DFT results

crystal  case  functional  remark  result
GaAs (110) surface, otherwise clean  reaction H* + H* → H2(g) (recombinative desorption) at two bonded surface atoms (Ga-H and Sb-H), periodic surface cell, 1.35 nm²  rev-vdW-DF2//r2SCAN+rVV10  not checked against measurements  energy change of reaction, final state = separated products -0.27 eV; reaction energy to the adsorbed products, before desorption -0.32 eV; energy required to desorb the gaseous product 0.04 eV
reaction H2O* + O* → 2 OH* on Ni-terminated δ-Ni2Si(100) (axes b < a < c) precovered with 15.3 Si per nm²  cell cross-section 1.05 nm^2  optB88-vdW//rev-vdW-DF2  not checked against measurements  reaction energy E_rxn, non-interacting separate adsorbates -0.33 eV
elementary step *CH3NH2 → *CH3NH + *H on tetragonal-phase MoSi2(110) with mixed Mo/Si termination  -  r2SCAN+rVV10//rev-vdW-DF2  not checked against measurements  reaction energy E_rxn, non-interacting separate adsorbates 0.20 eV
CH3CH2I(ads) → CH3CHI(ads) + H(ads) on Rh(111) with 1.3 nm⁻² of preadsorbed hexafluoroacetylacetonate  1.57 nm² cell, hfac: hexafluoroacetylacetonate  r2SCAN+rVV10//rev-vdW-DF2  not checked against measurements; the slab's lower magnetic state isn't used  reaction energy E_rxn, non-interacting separate adsorbates -0.19 eV